DFT results

A sheet of CuO (on the lattice of SnO) was studied in SevenNet-0 (machine-learned potential) (remark: doubtful; without LO-TO splitting), where its highest Γ-point phonon frequency equals 493 cm^-1. Li₂IrZn (space group F-43m, cubic) was studied in GGA-PBEsol (remark: without LO-TO splitting), where its highest Γ-point phonon frequency equals 439 cm^-1. Within GFN1-xTB (tight binding), Ga₆As₅Sb (space group Cm, monoclinic) (remark: without LO-TO splitting) is found to have a highest Γ-point phonon frequency of 234 cm^-1. Within MACE-MPA-0 (machine-learned potential), Nb4CN3 (space group Cmmm) (remark: without LO-TO splitting) is found to have a highest Γ-point phonon frequency of 563 cm^-1. Al4SbPAs2 (space group Pm) (+1.5% uniaxial strain along [001]) was studied in GFN1-xTB (tight binding) (remark: without LO-TO splitting), where its highest Γ-point phonon frequency equals 407 cm^-1. VCrSi₂ (space group P2₁, monoclinic) was studied in vdW-DF (remark: without LO-TO splitting), where its highest Γ-point phonon frequency equals 457 cm^-1. ScTaCd₂As₂ (space group F222, orthorhombic) was studied in PET-OMAD-S (machine-learned potential) (remark: without LO-TO splitting), where its highest Γ-point phonon frequency equals 296 cm^-1. Within DFT-LDA, a two-dimensional crystal of ordered GaTe₀.₅Se₀.₅ (+4.5% uniaxial strain along a shortest lattice vector) (remark: without LO-TO splitting) is found to have a highest Γ-point phonon frequency of 296 cm^-1.